Computed values

Within r2SCAN, an extra Ar atom in amorphous Ru50Ta50 (in one cell, at the most stable site, with nearby atoms Ru 2.44, Ru 2.67, Ta 2.67, Ru 2.75, Ta 2.75, Ta 2.77 Å away) (remark: a most stable site has a host atom moved to another place, and a lower one may have been missed; a learned potential made the glass) is found to have a lowest of the three Ar vibrational frequencies with host atoms fixed of 148 cm^-1, a partial-Hessian vibrational frequency (only the Ar atom displaced, middle of three modes) of 170 cm^-1 and a highest of the three local vibrational mode (LVM) frequencies of Ar in the frozen host of 228 cm^-1.